First-principles data

formula, symmetry, case, theory, remark, heat of formation [eV/atom], measured
C4H6N4O3S2, P-1, -, SevenNet-l3i5+D3(BJ) (machine-learned potential), -, -0.36, -
CuFe4Hf, F-43m, -, HSE06, -, 0.05, -
Ti2FeGe2, P4/mbm, -, PBEsol, -, -0.56, -
Pt3Rh2, R-3m, -, vdW-DF, doubtful: it includes the strain energy of another functional's geometry, 0.04, -
SnCdPb3Te5, R-3m, "R3m ordering, 14% unlike pairs", PBEsol, -, -0.33, -
ZnCdMg2Se4, Cm, -, PBEsol, -, -0.91, -
HfCo2Ga, Pm-3m, -, PBEsol, -, -0.42, -
In2B2N3As, R3m, -, PBEsol, -, 0.03, -
AlCs3F6, Fm-3m, -, HSE06, -, -3.26, -
Hg8SeTe7, Pmm2, -, r2SCAN, -, -0.20, -
MnAu3Mg, P21/m, -, HSE06, -, -0.43, -
NiAuSn8, C222, -, r2SCAN, -, 0.01, -
SnHg3Pb2S6, P3m1, -, TM, -, -0.33, -
V7PdGe4, P-3m1, -, r2SCAN, doubtful: it includes the strain energy of another functional's geometry, -0.26, -
rhombohedral TiBaO3, R3m, -, HSE06, doubtful: it includes the strain energy of another functional's geometry, -3.28, TiBaO3 (P4mm): formation enthalpy = -1659.8 kJ/mol (298 K)
Ta4BaS6, P4/mmm, -, WC, -, -1.16, -
NbMo2WSe8, P3m1, -, LDA, doubtful: it includes the strain energy of another functional's geometry, -0.68, -
Sr4N2BrI, R-3m, -, MACE-MPA-0 (machine-learned potential), -, -1.28, -
Ga3PtY4, Imm2, -, OFR2, doubtful: it includes the strain energy of another functional's geometry, -0.85, -
Y5O7, C2/m, -, r2SCAN, -, -3.68, -
SnInZnN3, Cc, -, PET-OMAD-S (machine-learned potential), -, -0.05, -
Li2HgSiS3Se, Cc, -, vdW-DF-C09, doubtful: it includes the strain energy of another functional's geometry, -0.94, -
ZnLiBN2, I-4m2, -, r2SCAN+rVV10, -, -0.77, -
BiSb2Te4, R-3m, -, r2SCAN+rVV10, -, -0.10, -
C5H5NS3, P-1, -, HSE06+D3(BJ), doubtful: it includes the strain energy of another functional's geometry, 0.03, -
TiPbGeO5, C2/c, -, MACE-MPA-0 (machine-learned potential), -, -2.24, -
NbRe3S4Se4, P-6m2, -, rev-vdW-DF2, -, -0.44, -
AlPd2Y3, P4/mmm, -, optB86b-vdW, doubtful: it includes the strain energy of another functional's geometry, -0.74, -
Ni2Co2Fe3Mn, Amm2, -, MACE-MPA-0 (machine-learned potential), -, 0.00, -
TiHfN2H2, P4mm, -, r2SCAN, -, -0.97, -
FeCo2Sn, P4/mmm, -, MACE-MPA-0 (machine-learned potential), -, 0.05, -
Sn2TaSSe5, P3m1, -, rev-vdW-DF2, -, -0.48, -